{"formula": "InAl3(BO3)4", "sg": "R32", "xc": "r²SCAN", "high-frequency relative permittivity": 3.18, "ε_0 − ε_∞": 5.95, "n": 1.78, "birefringence": 0.092, "reflectance in the transparent region below the gap": 0.079, "electronic polarizability α_e [Å³ per formula unit]": 17.7}
{"formula": "Sn(SeO3)2", "sg": "P2_1/c", "xc": "HSE", "high-frequency relative permittivity": 3.21, "n": 1.79, "birefringence": 0.132, "reflectance in the transparent region below the gap": 0.081, "electronic polarizability α_e [Å³ per formula unit]": 13.7}
{"formula": "Ba3MgSi2O8", "sg": "P-3", "xc": "HSE", "high-frequency relative permittivity": 3.18, "n": 1.78, "birefringence": 0.017, "reflectance in the transparent region below the gap": 0.079, "electronic polarizability α_e [Å³ per formula unit]": 20.0}
{"formula": "Ba3Al2As4", "sg": "Pnma", "xc": "r²SCAN and r²SCAN+rVV10", "high-frequency relative permittivity": 8.52, "ε_0 − ε_∞": 9.24, "n": 2.92, "birefringence": 0.100, "reflectance in the transparent region below the gap": 0.240, "electronic polarizability α_e [Å³ per formula unit]": 44.5}
{"formula": "BaSrAg2S2F2", "sg": "P4mm", "xc": "r²SCAN", "high-frequency relative permittivity": 4.70, "ε_0 − ε_∞": 12.8, "n": 2.17, "birefringence": 0.234, "reflectance in the transparent region below the gap": 0.136, "electronic polarizability α_e [Å³ per formula unit]": 21.1}
{"formula": "V2O5", "sg": "P-1", "xc": "r²SCAN", "high-frequency relative permittivity": 4.77, "ε_0 − ε_∞": 40.5, "n": 2.18, "birefringence": 0.653, "reflectance in the transparent region below the gap": 0.138, "electronic polarizability α_e [Å³ per formula unit]": 12.7, "experimental value": "V2O5 (Pmmn): electronic permittivity = 4, refractive index = 2.42"}
{"formula": "PtP2S6", "sg": "C2", "xc": "r²SCAN and r²SCAN+rVV10", "high-frequency relative permittivity": 8.42, "ε_0 − ε_∞": 1.02, "n": 2.90, "birefringence": 0.888, "reflectance in the transparent region below the gap": 0.238, "electronic polarizability α_e [Å³ per formula unit]": 31.7}
{"formula": "HgZnS2", "sg": "P-4m2", "xc": "r²SCAN", "high-frequency relative permittivity": 7.10, "ε_0 − ε_∞": 8.43, "n": 2.66, "birefringence": 0.005, "reflectance in the transparent region below the gap": 0.206, "electronic polarizability α_e [Å³ per formula unit]": 14.4}
{"formula": "Rb2Te2", "sg": "P-62m", "xc": "HSE", "high-frequency relative permittivity": 3.94, "n": 1.99, "birefringence": 0.622, "reflectance in the transparent region below the gap": 0.109, "electronic polarizability α_e [Å³ per formula unit]": 22.1}
{"formula": "Rb2ScSi4O10F", "sg": "I4/m", "xc": "r²SCAN", "high-frequency relative permittivity": 2.50, "ε_0 − ε_∞": 3.70, "n": 1.58, "birefringence": 0.028, "reflectance in the transparent region below the gap": 0.051, "electronic polarizability α_e [Å³ per formula unit]": 21.2}
{"formula": "Sr3Mn2VO9", "sg": "P2/c", "xc": "HSE", "high-frequency relative permittivity": 8.16, "n": 2.86, "birefringence": 0.585, "reflectance in the transparent region below the gap": 0.232, "electronic polarizability α_e [Å³ per formula unit]": 28.8}
{"formula": "Ba3NiON2", "sg": "P4/mmm", "xc": "HSE", "high-frequency relative permittivity": 5.13, "n": 2.27, "birefringence": 0.180, "reflectance in the transparent region below the gap": 0.150, "electronic polarizability α_e [Å³ per formula unit]": 20.7}
{"formula": "KSn4(PO4)3", "sg": "R3c", "xc": "r²SCAN", "high-frequency relative permittivity": 3.28, "ε_0 − ε_∞": 3.53, "n": 1.81, "birefringence": 0.011, "reflectance in the transparent region below the gap": 0.083, "electronic polarizability α_e [Å³ per formula unit]": 35.4}
{"formula": "Ca11Si4O18S", "sg": "I4/mmm", "xc": "HSE", "high-frequency relative permittivity": 3.00, "n": 1.73, "birefringence": 0.011, "reflectance in the transparent region below the gap": 0.072, "electronic polarizability α_e [Å³ per formula unit]": 45.8, "experimental value": "Ca11Si4O18S (jasmundite, I-4m2): refractive index = 1.75 (at 589 nm)"}
{"formula": "fibrous red P", "sg": "P-1", "xc": "r²SCAN and r²SCAN+rVV10", "high-frequency relative permittivity": 7.86, "ε_0 − ε_∞": 0.21, "n": 2.80, "birefringence": 0.701, "reflectance in the transparent region below the gap": 0.225, "electronic polarizability α_e [Å³ per formula unit]": 3.69, "experimental value": "P (I-43m): refractive index = 2.1442 (at 589 nm, isotropic form); P (black phosphorus, Cmce): size of the birefringence = 0.245 (at 520 nm)"}
{"formula": "K2Ce(PO4)2", "sg": "I4_1/amd", "xc": "r²SCAN", "remark": "has imaginary modes", "high-frequency relative permittivity": 3.27, "n": 1.81, "birefringence": 0.045, "reflectance in the transparent region below the gap": 0.083, "electronic polarizability α_e [Å³ per formula unit]": 21.4, "frequency of the highest polar LO mode [cm-1]": 1122}
{"formula": "PrTeCl", "sg": "P4/nmm", "xc": "HSE", "high-frequency relative permittivity": 7.68, "n": 2.77, "birefringence": 0.275, "reflectance in the transparent region below the gap": 0.221, "electronic polarizability α_e [Å³ per formula unit]": 13.6}
{"formula": "NiPdPt2O6", "sg": "Cmmm", "xc": "r²SCAN+U and HSE06", "high-frequency relative permittivity": 7.31, "ε_0 − ε_∞": 3.45, "n": 2.70, "birefringence": 0.156, "reflectance in the transparent region below the gap": 0.212, "electronic polarizability α_e [Å³ per formula unit]": 17.9}
{"formula": "InPSe3S", "sg": "P1", "xc": "r²SCAN and r²SCAN+rVV10", "high-frequency relative permittivity": 6.32, "ε_0 − ε_∞": 3.32, "n": 2.51, "birefringence": 0.123, "reflectance in the transparent region below the gap": 0.185, "electronic polarizability α_e [Å³ per formula unit]": 24.6}
{"formula": "wollastonite-1A (CaSiO3)", "xc": "HSE", "high-frequency relative permittivity": 2.62, "n": 1.62, "birefringence": 0.015, "reflectance in the transparent region below the gap": 0.056, "electronic polarizability α_e [Å³ per formula unit]": 5.54, "experimental value": "refractive index = 1.63 (wollastonite, at 589 nm), size of the birefringence = 0.014 (wollastonite, at 589 nm, gamma minus alpha)"}
{"formula": "Sr2FeO3Br", "sg": "P4/nmm", "xc": "HSE", "high-frequency relative permittivity": 3.98, "n": 2.00, "birefringence": 0.072, "reflectance in the transparent region below the gap": 0.110, "electronic polarizability α_e [Å³ per formula unit]": 13.9}
{"formula": "half-Heusler VRuSb", "sg": "F-43m", "xc": "r²SCAN", "high-frequency relative permittivity": 26.7, "ε_0 − ε_∞": 21.9, "n": 5.17, "birefringence": 0.000, "reflectance in the transparent region below the gap": 0.457, "electronic polarizability α_e [Å³ per formula unit]": 11.6}
{"formula": "Be2GeSiAs4", "sg": "I-4", "xc": "r²SCAN", "high-frequency relative permittivity": 10.4, "ε_0 − ε_∞": 1.03, "n": 3.23, "birefringence": 0.001, "reflectance in the transparent region below the gap": 0.277, "electronic polarizability α_e [Å³ per formula unit]": 28.0}
{"formula": "TaS3", "sg": "P2_1/m", "xc": "r²SCAN and r²SCAN+rVV10", "high-frequency relative permittivity": 13.4, "ε_0 − ε_∞": 8.05, "n": 3.66, "birefringence": 1.409, "reflectance in the transparent region below the gap": 0.326, "electronic polarizability α_e [Å³ per formula unit]": 14.4}
{"formula": "CaB4O6F2", "sg": "P-1", "xc": "HSE", "high-frequency relative permittivity": 2.20, "n": 1.48, "birefringence": 0.121, "reflectance in the transparent region below the gap": 0.038, "electronic polarizability α_e [Å³ per formula unit]": 10.4}
{"formula": "Mg3Hf2TiN6", "sg": "C2/m", "xc": "r²SCAN", "remark": "has imaginary modes", "high-frequency relative permittivity": 8.15, "n": 2.85, "birefringence": 0.528, "reflectance in the transparent region below the gap": 0.231, "electronic polarizability α_e [Å³ per formula unit]": 21.7, "frequency of the highest polar LO mode [cm-1]": 709}
{"formula": "ScAlSe3", "sg": "Ama2", "xc": "r²SCAN and r²SCAN+rVV10", "high-frequency relative permittivity": 5.92, "ε_0 − ε_∞": 4.34, "n": 2.43, "birefringence": 0.428, "reflectance in the transparent region below the gap": 0.174, "electronic polarizability α_e [Å³ per formula unit]": 19.6}
{"formula": "AgCuGa2O4", "sg": "P-6m2", "xc": "r²SCAN", "high-frequency relative permittivity": 5.55, "ε_0 − ε_∞": 4.71, "n": 2.36, "birefringence": 0.191, "reflectance in the transparent region below the gap": 0.163, "electronic polarizability α_e [Å³ per formula unit]": 13.2}
{"formula": "Na2HPO3·5H2O", "sg": "Pmn2_1", "xc": "HSE", "high-frequency relative permittivity": 2.09, "n": 1.45, "birefringence": 0.018, "reflectance in the transparent region below the gap": 0.033, "electronic polarizability α_e [Å³ per formula unit]": 12.9, "experimental value": "refractive index = 1.443 (at 589 nm, 298 K)"}
{"formula": "AgV3O8", "sg": "P2_1/m", "xc": "HSE", "high-frequency relative permittivity": 5.19, "n": 2.28, "birefringence": 0.392, "reflectance in the transparent region below the gap": 0.152, "electronic polarizability α_e [Å³ per formula unit]": 20.8}
{"formula": "ZnAl2Te2Se2", "sg": "P1", "xc": "r²SCAN and r²SCAN+rVV10", "high-frequency relative permittivity": 6.59, "ε_0 − ε_∞": 2.53, "n": 2.57, "birefringence": 0.060, "reflectance in the transparent region below the gap": 0.193, "electronic polarizability α_e [Å³ per formula unit]": 29.4}
{"formula": "Fe5O7", "sg": "Cm", "xc": "PBEsol+U", "high-frequency relative permittivity": 9.96, "ε_0 − ε_∞": 38.0, "n": 3.16, "birefringence": 0.307, "reflectance in the transparent region below the gap": 0.269, "electronic polarizability α_e [Å³ per formula unit]": 20.8}